According to r2SCAN on HSE06 geometries, Fe on Ga's site next to In on Ga's site in wurtzite GaN (P63mc) (charge 0, spin 5/2, about Cs symmetry, nucleus: Ga with 4 N at 1.93 to 1.96 Å, 3.22 Å from the atom with the most spin, mean of 2 alike) (remark: the isotropic part lacks core polarization; in a test radical the isotropic part was over 25% off the all-electron value) has an isotropic ⁶⁹Ga hyperfine coupling a of 6.49 MHz and an axial ⁶⁹Ga hyperfine coupling b (A∥ = a + 2b) of 1.26 MHz.
At the r2SCAN on HSE06 geometries level, Mo on Ga's site in β-Ga2O3 (C2/m) (charge 0, spin 3/2, on the Ga site with 6 O at a mean 2.00 Å, about Cs symmetry, nucleus: Ga with 4 O at 1.83 to 1.86 Å, 3.33 Å from the atom with the most spin) (remark: the isotropic part lacks core polarization; in a test radical the isotropic part was over 25% off the all-electron value) shows an isotropic ⁶⁹Ga hyperfine coupling a of 18.6 MHz and an axial ⁶⁹Ga hyperfine coupling b (A∥ = a + 2b) of 0.76 MHz.